First-principles data

Task: estimate the PBEsol+DMFT result for tetragonal SrFeCoSi2 (No. 119) (+0.75% biaxial strain parallel to (001)).
Answer: theoretical band gap E_g 0.00 eV